monoclinic C₁₀H₁₀F₆BrN₂P (C2/m)
functional: rVV10
remark: without LO-TO splitting
highest-frequency Γ mode without LO–TO splitting: 3165 cm⁻¹

rhombohedral TiCr₄Mo₂ (R3̄m)
functional: MACE-MPA-0 (machine-learned potential)
remark: without LO-TO splitting
highest-frequency Γ mode without LO–TO splitting: 267 cm⁻¹

tetragonal Ta₄FeIr₃ (I4/mmm)
functional: r2SCAN
remark: without LO-TO splitting
highest-frequency Γ mode without LO–TO splitting: 228 cm⁻¹

NaCl-type neptunium monosulfide
functional: HSE06
remark: without LO-TO splitting
highest-frequency Γ mode without LO–TO splitting: 297 cm⁻¹